crystal; space group; functional; result
Bi5In2O12; C2/m; r²SCAN; DOS(E_F) 0.22 per eV per atom
MgAl2B6; P6/mmm; r²SCAN; bulk modulus K 187 GPa
Y2HfO5; Cmcm; r²SCAN; energy spacing of the two uppermost valence bands 0.27 eV
Ca2In9Sn; P4/mmm; r²SCAN; "plasma energy ħω_p 5.59 eV; r.m.s. Fermi speed 8.67 ×10⁵ m/s; resistivity–mean free path product (ρλ) 14.5 ×10⁻¹⁶ Ω m²; plasma frequency along the direction where it is lowest 4.89 eV; largest intraband plasma frequency 5.91 eV; electrical resistivity times electron mean free path (ρ·λ) for transport along the best axis 13.2 ×10⁻¹⁶ Ω m²"
RbAu2PS4; I222; r²SCAN+rVV10; "mean Bader atomic volume of rubidium 27.7 Å³; mean Bader atomic volume of gold 27.2 Å³; mean Bader atomic volume of phosphorus 10.9 Å³; mean Bader atomic volume of sulfur 26.8 Å³"
HAs2PO6; P2_1/c; r²SCAN+rVV10; "shortest H–O distance 0.99 Å; shortest P–O distance 1.51 Å; shortest As–O distance 1.76 Å"
WCo2Pt; I-4m2; r²SCAN; "ε_2^inter(3 eV) 32; ε_2^inter(5 eV) 8.8"
CaSeO3; Pnma; r²SCAN shifted to the HSE06 gap; "n (E ∥ a, λ = 589 nm) 1.75; refractive index n along [010] at λ = 589 nm 1.90; refractive index at 589 nm for light polarized along c 1.90"
Sr2Pd3Al9; C2/c; r²SCAN; resistivity–mean free path product along the worst axis 68.3 ×10⁻¹⁶ Ω m²
Sc4Pd2ZnGa; R-3m; r²SCAN; "plasma energy ħω_p 5.02 eV; r.m.s. Fermi speed 5.53 ×10⁵ m/s; resistivity–mean free path product (ρλ) 11.0 ×10⁻¹⁶ Ω m²; plasma frequency along the direction where it is lowest 5.00 eV; largest intraband plasma frequency 5.03 eV; electrical resistivity times electron mean free path (ρ·λ) for transport along the best axis 11.0 ×10⁻¹⁶ Ω m²"
C6H6BFO2; P2_1/c; r²SCAN+rVV10; "hull distance 225 meV/atom; E_coh per atom 5.17 eV/atom; crystallographic density D_x 1.59 g/cm³"
Li3CmAs2; P-3m1; r²SCAN; "number of electrons in occupied 6d states per curium atom 2.1; number of electrons in occupied 5f states per curium atom 7.1; band center ε_5f − E_F of occupied Cm states -3.87 eV; per-atom electron population of the occupied As(4s) states 1.6; barycentre of the filled part of the As 4s band referenced to the Fermi energy -10.68 eV; per-atom electron population of the occupied As(4p) states 4.4"